A boron-on-aluminum substitution (BAl) (site 3 of 5) in InGa$_2$Al$_5$P$_8$ [Pm, monoclinic] (1 in 10) was studied in DD-PBE0, where its theoretical maximum bandgap in the neighbourhood of the Fermi energy equals 1.967 eV and its theoretical HOMO-LUMO gap equals 1.967 eV.
Within HSE06+D3(BJ), SnTeS$_4$ [Pmn2$_1$, orthorhombic] is found to have a theoretical maximum bandgap in the neighbourhood of the Fermi energy of 1.180 eV and a theoretical HOMO-LUMO gap of 1.180 eV.